Simulation summary

1. Zr4Si5Ge3 (Cm, #8): HSE06 density of states within about 0.4 eV of the Fermi level 0.246 states/eV per atom
2. Bi2Pb2S5 (P-3m1, #164): LDA density of states within about 0.4 eV of the Fermi level 0.447 states/eV per atom